Simulation summary

* HCO on Ru(0001) with 5.9 preadsorbed CH3 per nm², A = 1.02 nm²: rev-vdW-DF2 (remark: an adsorbed state may be short-lived) smallest bond length between C of the adsorbate and Ru of the surface 1.98 Å, smallest bond length between O of the adsorbate and Ru of the surface 2.17 Å, C–H bond length in the adsorbate 1.12 Å, C–O bond length in the adsorbate 1.27 Å
* gas-phase reaction Mo(CO)5(NMe3) → Mo(CO)4(NMe3) + CO: a collision-limit estimate on PBE0-D3(BJ) (remark: not checked against measurements) upper bound on log10(k∞/s⁻¹) at 200 °C 1.1